Computed values

Within TM, Bi3SbSe2Te4 in Pm, No. 6 (remark: doubtful: it includes the strain energy of another functional's geometry) is found to have a mixing enthalpy with respect to R-3m Sb2SeTe2 and R-3m Bi2SeTe2 of 2.231 meV/atom.